DFT results

interstitial Cl in amorphous Ga-Zn oxide (Ga:Zn = 5:1), mean over sites
functional: HSE06
remark: a learned potential made the glass; not checked against measurements; a lower hop is often missed; one hop doesn't show how mobile it is
lowest single-jump migration energy of Cl (charge -1): 1.25 eV

cubic vanadium monocarbide (No. 225), diffusion of interstitial O, kick-out configuration with O in place of C at the energy minimum, taken at the highest saddle for 3D migration, with 4 C and 4 V around O
functional: r2SCAN
remark: run without spin, though r2SCAN would give the crystal moments; rough, from a coarse k-mesh
defect relaxation volume: 10.8 Å3

CH3CHCHNCH3 adsorbed on Al/Cu-terminated θ-CuAl2(101)
functional: rev-vdW-DF2
q_Bader(ads): -0.75 e
ΔWF on adsorption, 1.41 nm² per adsorbate: -0.39 eV
largest harmonic frequency of the adsorbed species: 3009 1/cm

4H-silicon carbide, substitutional La impurity at the C site (La_{C}), 4H polytype, hexagonal C site, charge state +3, La relaxed off-center
functional: r2SCAN
La off-centering distance d_off: 0.90 angstrom